1. α-NiS in P63/mmc, (10-10) surface, 11.9 Å film: WC (remark: doubtful: it includes the strain energy of another functional's geometry) γ<sub>surf</sub> 0.69 J/m2
2. AuIn (110) in P4/mmm, No. 123, thickness t = 10.4 Å: revPBE+D3(BJ) (remark: doubtful: it includes the strain energy of another functional's geometry) γ<sub>surf</sub> 0.96 J/m2